CsHg2GaSe4 (I222)
functional: r2SCAN+D4
remark: doubtful: it includes the strain energy of another functional's geometry
heat of formation: -0.69 eV per atom

TiGeSi (Imm2)
functional: HSE06 hybrid DFT
heat of formation: -0.30 eV per atom

SrHfP2 (R-3m)
functional: mBEEF
heat of formation: -1.30 eV per atom

full-Heusler LiRhGa2
functional: AM05
heat of formation: -0.56 eV per atom

WRuCoCu (Pmmm)
functional: HSE06 hybrid DFT
remark: doubtful: the cells may be in different spin or electronic states, so their differences needn't come from the stated change
heat of formation: 0.37 eV per atom

LaRhF6 (R-3, rhombohedral)
functional: rev-vdW-DF2
remark: doubtful: it relaxed to a cell whose proportions differ from the given one's by over 8%
heat of formation: -2.80 eV per atom

NiGaSn (F-43m)
functional: RPA@r2SCAN
heat of formation: -0.28 eV per atom

ordered ZnSe0.75Te0.25 (Cm, monoclinic)
functional: r2SCAN meta-GGA
heat of formation: -0.75 eV per atom

CdSc2O4 (Fd-3m, cubic)
functional: r2SCAN meta-GGA
heat of formation: -3.12 eV per atom

Au4TeSe (P4mm)
functional: rVV10
heat of formation: 0.04 eV per atom

YAlO3 (yttrium orthoaluminate) (P3m1, trigonal)
functional: DFT (PBEsol)
heat of formation: -3.09 eV per atom
experiment: YAlO3 (perovskite, Pnma): formation enthalpy -1813.4 kJ/mol, or -3.7589 eV/atom (298 K)

RbBe4As3 (P4/mmm)
functional: DFT (PBEsol)
heat of formation: -0.25 eV per atom

Ta4CuAu2 (Cmmm, orthorhombic)
functional: PET-OMat-S (machine-learned potential)
heat of formation: 0.03 eV per atom

Li2MgCdAs2 (P-4m2, tetragonal)
functional: LAK
heat of formation: -0.67 eV per atom

TaV2N (C2/m, monoclinic)
functional: r2SCAN meta-GGA
heat of formation: -0.84 eV per atom

InGa2AlP4 (R3m, rhombohedral)
functional: r2SCAN meta-GGA
heat of formation: -0.51 eV per atom